First-principles data

- ZrTaBe₄ (space group F4̄3m): DFT-r2SCAN (remark: the magnetic order is undecided) site magnetic moment (max.) 0.66 Bohr magnetons, saturation magnetisation μ_0M_s 0.00 T, absolute spin polarisation at the Fermi level 0.00 %, energy of the lowest non-ferromagnetic order relative to the ferromagnetic state -3 meV per magnetic atom
- Mn2GeO4 (space group Imma): DFT-r2SCAN site magnetic moment (max.) 4.18 Bohr magnetons, saturation magnetisation μ_0M_s 0.00 T, energy of the lowest non-ferromagnetic order relative to the ferromagnetic state -75 meV per magnetic atom
- Ni₃(O₂)₄ (space group R3̄): DFT-r2SCAN site magnetic moment (max.) 1.39 Bohr magnetons, saturation magnetisation μ_0M_s 0.13 T, absolute spin polarisation at the Fermi level 38 %, energy of the lowest non-ferromagnetic order relative to the ferromagnetic state -20 meV per magnetic atom
- Tb₂PdGe₂ (space group C2/m): r2SCAN+rVV10 (remark: 4f moments left out) site magnetic moment (max.) 0.14 Bohr magnetons, saturation magnetisation μ_0M_s 0.06 T, absolute spin polarisation at the Fermi level 42 %